Simulation summary

Task: estimate the r2SCAN+rVV10 result for the reaction Si(hfac)* + Hhfac(g) → Si(hfac)2* + H* (on O) at a top Si atom (originally bonded to 4 O) on a-SiO₂ with 1.4 free OH/nm² (1.45 nm² cell) (remark: not checked against measurements; a state may be metastable; another Si also takes a fifth neighbour, which the equation doesn't show; crowded by its periodic images; one patch of a glass that a learned potential made; the site is in a strained three-membered ring; the surface is metastable, as it has a lower form).
Answer: reaction energy of the ligand's uptake -1.09 eV

Task: estimate the r2SCAN on HSE06 geometries result for the H–In complex (Hᵢ–In_Hf) in baddeleyite-type HfO₂ (charge +1, spin 1/2, about C1 symmetry, nucleus: H with 1 O at 0.97 Å and 1 Hf at 2.40 Å, part of the defect, 2.88 Å from the atom with the most spin).
Answer: isotropic ¹H hyperfine coupling a -0.51 MHz, axial ¹H hyperfine coupling b (A∥ = a + 2b) 2.03 MHz and net spin on the atom (in its Voronoi cell) -0.001 electrons

Q: What does r2SCAN on HSE06 geometries give for C on Si's site next to F on C's site in 4H-SiC [P63mc] (4H polytype, charge 0, spin 1/2, on the hexagonal site of Si and the quasi-cubic site of C, about Cs symmetry, nucleus: Si with 4 C at 1.89 to 1.93 Å, 3.02 Å from the atom with the most spin, mean of 2 alike)?
A: The net spin on the atom (in its Voronoi cell) is 0.014 electrons.

Task: estimate the r2SCAN meta-GGA result for the F–Ca complex (F_O–Ca_La) in rhombohedral perovskite AlLaO₃ (charge 0).
Answer: Bader charge of O (mean over 4 atoms 2.5 Å from the defect's centre) -1.56 e, Bader charge of Al (mean over 2 atoms 2.5 Å from the defect's centre) 2.52 e, Bader charge of O (mean over 4 atoms 3.3 Å from the defect's centre) -1.57 e, Bader charge of O (mean over 4 atoms 3.6 Å from the defect's centre) -1.56 e and Bader charge of O (mean over 2 atoms 4.2 Å from the defect's centre) -1.56 e